formula	symmetry	system	functional	remark	result
SrCa3Y2O6	Cm	-	r2SCAN	-	DOS near EF (about ±0.4 eV) 0.190 states/eV per atom; Ca2YO3–Sr2YO3 mixing energy (P-3m1 endmembers as reference) 12.61 meV/atom
YCu2O4	I41/a, no. 88	zirconium-on-yttrium substitution, sublattice concentration 1/4	PBEsol	-	DOS near EF (about ±0.4 eV) 0.388 states/eV per atom; spin polarization around the Fermi energy 22.02 %; net spin magnetic moment per cell 4.382 μB; maximum local spin moment 0.354 μB
CoPtNi6	P-6m2, no. 187	neutral cobalt on the nickel site (site 1 of 2), calculated in a cell of 24 atoms	HSE06	doubtful: the cells may be in different spin or electronic states, so their differences needn't come from the stated change	DOS near EF (about ±0.4 eV) 0.273 states/eV per atom; spin polarization around the Fermi energy -28.93 %; net spin magnetic moment per cell 24.65 μB; maximum local spin moment 2.296 μB
AuAg14Bi	Amm2, no. 38	-	r2SCAN	-	DOS near EF (about ±0.4 eV) 0.286 states/eV per atom